DFT results

r²SCAN ΔSCF on r²SCAN+rVV10 geometries gives a surface In atom (bonded to 3 P, and to O of the adsorbate; 0.5 Å below the adsorbate-free surface's top heavy atom) beside intact adsorbed HCOOH on pristine InP(110) (surface coverage 0.68 nm⁻²) (remark: its lab check passed, but had no case like this) a core-level In 3d5/2 binding-energy shift (relative to the substrate's own line) of 0.14 eV, an initial-state part of the In 3d5/2 shift (relative to the substrate's own line) of -0.13 eV and a final-state (screening) part of the In 3d5/2 shift (relative to the substrate's own line) of 0.27 eV.
r2SCAN gives N migration by the interstitial mechanism in TaSi2 (P6222) (at the highest saddle for diffusion in three dimensions, N next to 3 Si and 1 Ta) a vibrational energy ħω of N in the fixed host (lower of two modes across the path) of 62 meV and a vibrational energy ħω of N in the fixed host (higher of two modes across the path) of 93 meV.